DFT results

amorphous InGaZnO_x (In/Ga/Zn molar ratio 5/1/6), O atom (bonded to 2 In and 4 Zn at 2.13 to 2.35 Å), pristine, quenched model 7 by r²SCAN with semicore states (remark: such values missed their lab check; a learned potential made the glass) → quadrupole coupling C_Q of ¹⁷O 2.09 MHz
(NH2 + H)/GaN(10-10) at full coverage (one NH2 atop each surface Ga, one H atop each surface N), band of the Ga-N stretch of NH2 bonded to Ga (mixed with the antisymmetric Ga-N stretch of NH bonded to three Ga; 6 modes per cell), in-plane cell area of 1.0 nm² by r²SCAN+rVV10 → harmonic wavenumber of the band's lowest mode 585 cm-1, harmonic wavenumber of the band's highest mode 616 cm-1
H2 adsorbed on Al-terminated Al3Ta(110) precovered with 8.6 CH3 per nm², 1.4 nm² cell by rev-vdW-DF2 (remark: this method missed its lab check on clean surfaces; the layer has a lower arrangement that the search missed) → adsorption energy (negative if bound) -0.06 eV, change in adsorption energy from the clean surface (positive if weaker) 0.00 eV
Sn_4 on monolayer h-BN, unreacted adsorbed state by RPA@PBEsol//r²SCAN+rVV10 (remark: not checked against measurements; its convergence wasn't tested) → energy of the heaped or upright form less the flat-lying form 0.28 eV
(110) MgO/ZnO superlattice in the rock-salt structure, 2 and 1 cation planes in turn, stress-free, space group Immm, pseudocubic axes a ≤ b by LDA (remark: the same calculation in r2SCAN+rVV10 missed its lab check) → soft-mode frequency along a 164 cm-1, soft-mode frequency along b 164 cm-1, soft-mode frequency along c 234 cm-1, soft-mode share of the ionic permittivity along a 0.16, soft-mode share of the ionic permittivity along b 0.16, soft-mode share of the ionic permittivity along c 0.23
tetragonal (P4mm) BaTiO3(001) sandwiched between SrO-terminated SrIrO3(001) electrodes under short-circuit conditions, single-domain TiO2-terminated slab, 17 cation layers thick, cubic perovskite SrIrO3 constrained to the slab's in-plane lattice, abrupt contacts by self-consistent HSE06 on r²SCAN+rVV10 geometries (remark: the same calculation in HSE06 missed its lab check; a hybrid is unreliable in the metal) → electron barrier (interface that the polarization points away from) 1.99 eV, electron barrier (interface that the polarization points toward) 1.34 eV, hole barrier (interface that the polarization points away from) 1.33 eV, hole barrier (interface that the polarization points toward) 1.98 eV
the reaction SiH2SiH* → SiH2* + SiH* on Co/Si-terminated CoSi2(110) by harmonic transition-state theory on optB88-vdW//rev-vdW-DF2 (remark: the same calculation in rev-vdW-DF2 missed its lab check on barriers; the barrier may be far too high, as the path may not begin at the reactant's lowest pose; no saddle, as the path falls straight to the products) → log10 of the forward rate constant in s⁻¹ (200 °C) 5.8, log10 of the forward rate constant in s⁻¹ (300 °C) 7.1, log10 of the forward rate constant in s⁻¹ (400 °C) 8.0, log10 of the backward rate constant in s⁻¹ (300 °C, per site at unit coverages) 9.0
amorphous In-Ga-Zn oxide (In:Ga:Zn = 4:1:1), O atom (bonded to 4 In; 3.70 Å from the defect) at interstitial H (charge +1; as a hydroxyl; nearest metals In at 2.6 Å, In at 2.7 Å, In at 2.7 Å, In at 3.0 Å and In at 3.1 Å) by LAK on r²SCAN geometries (remark: such values missed their lab check; a learned potential made the glass) → quadrupole coupling C_Q of ¹⁷O -3.17 MHz